First-principles data

ScYAl2N4 (space group Pm) / DFT-PBEsol / volume 13.1 Å3/atom